Calculated properties

[r²SCAN+rVV10] a 6-atom Re cluster on bare AlN(10-10), lowest heaped or upright form: closest Re···Re contact within the cluster = 2.27 angstrom, shortest bond length to surface N = 1.95 angstrom, total Bader charge of the cluster = -0.43 e, cluster-projected net spin moment, Hirshfeld scheme = 0.2 μB, adhesion energy from a single-point free-cluster reference at the supported geometry (positive if bound) = 12.12 eV